First-principles data

formula; space group; case; functional; result
Sr₄InGa₃; Pmm2, orthorhombic; -; DFT-r2SCAN; "L* 72; redness (a*) -1; yellowness (b*) 0.00; metric chroma C*ab 1"
Ca₂Zn₅Ge₃; Ibam, orthorhombic; -; DFT-r2SCAN; "real dielectric function ε1(633 nm) 7.6; imaginary dielectric function ε2(633 nm) 23"
Ba₂Mg₁₆Ag; R3m, rhombohedral; -; DFT-r2SCAN; "shear elastic modulus 21.9 GPa; Young's modulus (Y) 53.9 GPa; Poisson's ratio ν 0.23; ρ_calc 2.58 g/cm3; bulk modulus B 33.2 GPa; universal elastic anisotropy (AU) 0.09"
KTiSn2Cl8; P2/m; 119Sn Mössbauer spectrum; r2SCAN+rVV10; "Sn Mössbauer isomer shift with respect to CaSnO₃ or SnO₂ 4.22 mm/s; QS(Sn) -0.43 mm/s; principal EFG component Vzz at the Sn site 4.81 ×10²¹ V/m²; η of the EFG at Sn 0.71"
Hf₂Ni₉Ge; P4/mmm, tetragonal; -; DFT-r2SCAN; "plasma energy ħω_p 2.08 eV; r.m.s. Fermi speed 3.66 ×10⁵ m/s; ρλ 42.3 ×10⁻¹⁶ Ω m²; minimum plasma frequency 1.56 eV; largest principal value of ωp 2.30 eV; figure of merit ρλ along the optimal transport axis 33.7 ×10⁻¹⁶ Ω m²"
VWC; P3m1; -; DFT-r2SCAN; "average Bader volume of V 9.4 Å3; average Bader volume of W 15.7 Å3; average Bader volume of C 9.7 Å3"
C₁₂H₁₆Cl₂N₄Ni; P2₁/c, monoclinic; -; r2SCAN+rVV10; "hole effective mass along the b axis 11 m0; hole mass 2° off the c-axis 13 m0; hole effective mass mh* at 2° from the (100) normal 36 m0"
Rb₂Sc₂As₂O; I4/mmm, tetragonal; -; r2SCAN+rVV10 shifted to the HSE06 gap; "calculated blueshift of the absorption onset from the bandgap 0.11 eV; photon energy at which the direct absorption coefficient reaches 10 μm⁻¹ 2.17 eV; direct absorption coefficient at 589 nm 6.3 per μm; ideal solar conversion efficiency of a 0.5 micron thick PV cell without phonon-assisted absorption 21.5 %"